Computed values

At the HSE06 hybrid DFT level, the Na interstitial (Na_i) in zinc-blende ZnTe shows a r_min(Na–Zn), charge state q = +1 of 2.80 angstrom.